DFT results

DFT-PBEsol gives selenium-site antimony (5-fold site) in In4Se3S2 in C2/m (x_Sb = 11.1%) a mean density of states in a window of roughly ±0.4 eV centred on EF of 0.230 states/eV per atom.
DFT-PBEsol predicts that tantalum-site scandium in TiTaNbRu3 in P4mm (substituted fraction x = 1/4) has a mean density of states in a window of roughly ±0.4 eV centred on EF of 0.767 states/eV per atom.